DFT results

Crystal & Space group & Functional & Remark & Average electron effective mass [m₀] \\
\hline
C₆H₄Br₂O₂S & Pc & rVV10 & doubtful & 0.93 \\